Computed values

| formula | case | method | result |
|---|---|---|---|
| reaction in which gaseous GaF3 and Al(N(CH3)2)3 swap ligands to produce gaseous Ga(N(CH3)2)F2 and Al(N(CH3)2)2F | - | ωB97X-D3(BJ) | Ga-N distance (new bond in the first product) 1.79 Å; Ga-N Mayer bond order (new bond in the first product) 1.23; Hirshfeld charge on the Ga in the first product 0.70 e; Al-F distance (new bond in the second product) 1.66 Å; Al-F Mayer bond order (new bond in the second product) 1.05; Hirshfeld charge on the Al in the second product 0.64 e |
| the third transition state in the aqueous cleavage of the Ga-N bond of Ga(OH)F(H2O)-NHGa(OH)2(H2O) (a cluster model of GaN) by HF2⁻ | 3 further explicit waters, etchant at 1 mol/L, a path on which the metal first binds the new group; at this point: Ga-N breaks and H transfer | B3LYP-D4/C-PCM | Ga-N distance (bond to the leaving group) 2.829 Å; magnitude of the imaginary frequency 186 cm-1 |